Calculated properties

Pd13Si2 (P-1)
functional: r2SCAN meta-GGA
density: 10.84 g cm⁻³
signed distance to the hull of all other phases (positive above): 33 meV/atom
E_coh per atom: 4.47 eV per atom
density of states at the Fermi level: 0.53 per eV per atom

ordered KTa0.5Nb0.5O3 (Amm2, No. 38), (011) surface plane
functional: r2SCAN meta-GGA
surface energy σ: 0.88 J/m²

CsPt4Ga3 (P4/mmm, No. 123)
functional: r2SCAN+rVV10
shear modulus: 31 GPa
elastic modulus (E): 77 GPa

ordered Sr0.5Ca0.5HfO3 (P4_2/nmc, No. 137)
functional: r2SCAN+rVV10
magnetic moment per atom: 0.00 Bohr magnetons per atom

Th3Cu3Be2Si (P-62m, No. 189)
functional: r2SCAN meta-GGA
atomic volume: 19.3 Å³/atom

KAg3Ru2(SO4)6 (P-1, No. 2), (011) surface plane
functional: r2SCAN meta-GGA
remark: may be polar
surface energy σ: 0.26 J/m²

weberite-type Na2Te2O7
functional: r2SCAN meta-GGA
bulk modulus K: 112 GPa

gallium(III) phosphate (P2/c, No. 13)
functional: derived from a search for surface states (r2SCAN)
semi-local surface gap normalised to the bulk value, E_g,surf/E_g,bulk: 92 %